Calculated properties

CdIn$_4$As$_4$Se in R3m
functional: r2SCAN+rVV10
pressure derivative of the band gap: 74.6 meV/GPa
calculated dE_g/d ln V: -4.37 eV
calculated hydrostatic deformation potential of the lowest direct gap (dE/d ln V): -4.37 eV
bulk modulus of elasticity: 58.5 GPa